{"formula": "zinc-blende GaAs", "sg": "F-43m", "case": "vanadium (V, which isn't a vacancy) on Ga's site, charge -1, spin 3/2, about C3v symmetry, nucleus: As with 4 Ga at 2.44 to 2.45 Å, 6.08 Å from the atom with the most spin, mean of 3 alike", "xc": "DFT-HSE06", "remark": "the isotropic part lacks core polarization; in a test radical the isotropic part was over 25% off the all-electron value", "isotropic part of the ⁷⁵As hyperfine interaction [MHz]": 9.79, "⁷⁵As dipolar hyperfine coupling A_dip (A∥ = A_iso + 2A_dip) [MHz]": -0.19}
{"formula": "wurtzite GaN", "case": "(H(i)–As(N)) defect complex, charge 0, spin 1/2, about Cs symmetry, nucleus: As with 4 Ga at 2.27 to 2.30 Å, part of the defect, 3.21 Å from the atom with the most spin", "xc": "DD-PBE0 on HSE06 geometries", "remark": "this charge is never the stable one; the isotropic part lacks core polarization", "isotropic part of the ⁷⁵As hyperfine interaction [MHz]": 8.33, "⁷⁵As dipolar hyperfine coupling A_dip (A∥ = A_iso + 2A_dip) [MHz]": 0.41}
{"formula": "Ge-I", "case": "(V(Ge)–As(Ge)) defect complex, at the measured lattice, charge -2, spin 1/2, about Cs symmetry, nucleus: As with 3 Ge at 2.47 to 2.48 Å, part of the defect, 3.52 Å from the atom with the most spin", "xc": "DD-PBE0 on HSE06 geometries", "remark": "probably depends on the cell's size; sensitive to the k-mesh; the isotropic part lacks core polarization", "isotropic part of the ⁷⁵As hyperfine interaction [MHz]": -6.51, "⁷⁵As dipolar hyperfine coupling A_dip (A∥ = A_iso + 2A_dip) [MHz]": 0.98}